First-principles data

Task: estimate the r2SCAN result for the (101) surface plane of tetragonal SrCu2Al9 [I41/amd, no. 141].
Answer: γ_surf 0.81 J/m^2